Calculated properties

Experimentally, Ba2Si3O8 (P21/c) has a refractive index of 1.625 (at 589 nm, middle principal value). r²SCAN predicts that Ba₂Si₃O₈ [P2₁/c, #14] has an optical permittivity ε_opt of 2.68, an ionic dielectric constant ε_ion of 5.66, a refractive index (RI) of 1.64, a Δn of 0.026, an optical reflectivity at photon energies below Eg of 0.058 and an electronic polarizability of 17.6 Å³ per formula unit.

HSE06 predicts that Zn2Sn3O8 [C2/m] has an optical permittivity ε_opt of 3.71, a refractive index (RI) of 1.93, a Δn of 0.134, an optical reflectivity at photon energies below Eg of 0.100 and an electronic polarizability of 18.2 Å³ per formula unit.

r²SCAN gives Sr₃B₂N₄ [Pm3̄m, #221] an optical permittivity ε_opt of 3.88, an ionic dielectric constant ε_ion of 10.6, a refractive index (RI) of 1.97, a Δn of 0.000, an optical reflectivity at photon energies below Eg of 0.107 and an electronic polarizability of 17.3 Å³ per formula unit.

HSE06 gives Y2Ti4O11 [C2/c] an optical permittivity ε_opt of 4.52, a refractive index (RI) of 2.13, a Δn of 0.119, an optical reflectivity at photon energies below Eg of 0.130 and an electronic polarizability of 25.5 Å³ per formula unit.

HSE06 predicts that Cu2CoO3 [Pmmn] has an optical permittivity ε_opt of 5.38, a refractive index (RI) of 2.32, a Δn of 0.403, an optical reflectivity at photon energies below Eg of 0.158 and an electronic polarizability of 8.62 Å³ per formula unit.

r²SCAN+U and HSE06 gives orthorhombic CrGdO₃ an optical permittivity ε_opt of 4.75, an ionic dielectric constant ε_ion of 12.2, a refractive index (RI) of 2.18, a Δn of 0.028, an optical reflectivity at photon energies below Eg of 0.138 and an electronic polarizability of 7.42 Å³ per formula unit.

r²SCAN predicts that Hf₂La₂O₇ [P2₁, #4] has an optical permittivity ε_opt of 4.32, an ionic dielectric constant ε_ion of 25.7, a refractive index (RI) of 2.08, a Δn of 0.060, an optical reflectivity at photon energies below Eg of 0.123 and an electronic polarizability of 19.7 Å³ per formula unit.

r²SCAN+U and HSE06 predicts that Co₂La₃CaO₈ [Cm, #8] has an optical permittivity ε_opt of 5.54, an ionic dielectric constant ε_ion of 23.0, a refractive index (RI) of 2.35, a Δn of 0.312, an optical reflectivity at photon energies below Eg of 0.163 and an electronic polarizability of 26.6 Å³ per formula unit.

r²SCAN predicts that LiSrAl3N4 [P-1] has an optical permittivity ε_opt of 4.61, an ionic dielectric constant ε_ion of 8.88, a refractive index (RI) of 2.15, a Δn of 0.059, an optical reflectivity at photon energies below Eg of 0.133 and an electronic polarizability of 13.5 Å³ per formula unit.

HSE06 gives Bi₂GeO₅ [Cmc2₁, #36] an optical permittivity ε_opt of 4.60, a refractive index (RI) of 2.15, a Δn of 0.086, an optical reflectivity at photon energies below Eg of 0.133 and an electronic polarizability of 15.3 Å³ per formula unit.

r²SCAN and r²SCAN+rVV10 gives Cu₂BaTe₂ [Pnma, #62] an optical permittivity ε_opt of 10.5, an ionic dielectric constant ε_ion of 5.71, a refractive index (RI) of 3.23, a Δn of 0.210, an optical reflectivity at photon energies below Eg of 0.278 and an electronic polarizability of 23.0 Å³ per formula unit.

r²SCAN gives SrPtP₂O₈ [C2/c, #15] an optical permittivity ε_opt of 3.55, an ionic dielectric constant ε_ion of 4.13, a refractive index (RI) of 1.88, a Δn of 0.147, an optical reflectivity at photon energies below Eg of 0.094 and an electronic polarizability of 16.9 Å³ per formula unit.

r²SCAN gives In₂ZnCu₂S₅ [Cm, #8] an optical permittivity ε_opt of 8.13, an ionic dielectric constant ε_ion of 3.09, a refractive index (RI) of 2.85, a Δn of 0.057, an optical reflectivity at photon energies below Eg of 0.231 and an electronic polarizability of 35.1 Å³ per formula unit.

HSE06 gives RuCuSrO₅ [C2/c, #15] an optical permittivity ε_opt of 46.4, a refractive index (RI) of 6.81, a Δn of 7.238, an optical reflectivity at photon energies below Eg of 0.554 and an electronic polarizability of 22.6 Å³ per formula unit.

HSE06 predicts that Cr₄MnMgSe₈ [F4̄3m, #216] has an optical permittivity ε_opt of 8.29, a refractive index (RI) of 2.88, a Δn of 0.000, an optical reflectivity at photon energies below Eg of 0.235 and an electronic polarizability of 51.6 Å³ per formula unit.

r²SCAN and r²SCAN+rVV10 gives Ca₄P₂Te [I4̄2d, #122] an optical permittivity ε_opt of 7.62, an ionic dielectric constant ε_ion of 10.5, a refractive index (RI) of 2.76, a Δn of 0.016, an optical reflectivity at photon energies below Eg of 0.219 and an electronic polarizability of 29.3 Å³ per formula unit.